Computed values

Formula & Symmetry & Theory & Remark & Structural energy difference relative to the C2/c form [meV per atom] \\
\hline
Sb2O5 & Cmmm & LAK & doubtful: it includes the strain energy of another functional's geometry & 77.11 \\